RPBE on rescaled r2SCAN geometries predicts that hydrogen diffusing interstitially in tantalum nitride in #189 (remark: not checked against measurements) has an activation energy for migration along [001] neglecting zero-point energy of 2.21 eV and an activation energy for migration parallel to [001] including r2SCAN zero-point energy of 2.18 eV.